Ga2IrV3Zr2 in Imm2, #44 by optB88-vdW (remark: doubtful: it includes the strain energy of another functional's geometry) => excess enthalpy over a mechanical mixture of I4/mmm Zr5IrGa2 and I4/mmm V5IrGa2 135.4 meV per atom